HSE06@PBE gives Al₆As₅Sb (P3m1) (+1% isotropic strain within the (0001) plane) a theoretical smallest direct gap of 1.290 eV. DFT-PBEsol predicts that MnCu₃ (Cmmm) (uniaxial strain ε = +0.75% along [010]) (remark: not the ground state) has a lattice constant a of 5.148 Å, a lattice constant b of 7.205 Å, a c of 2.578 Å, a ρ of 8.530 g/cm3, a mean NN distance of 2.562 Å and a shortest Cu–neighbor distance in the first coordination shell of 2.562 Å. vdW-DF-C09 predicts that pyrite-type TiO₂ (Pa3̄) has an enthalpy of formation of -3.30 eV/atom. Experiment gives TiO2 (phase not stated) a formation enthalpy of -944.7 kJ/mol, or -3.264 eV/atom (298 K). DFT-PBEsol predicts that Mn₄GaAlC₂ (P6̄m2) has a mean atomic volume of 10.6 Å3/atom.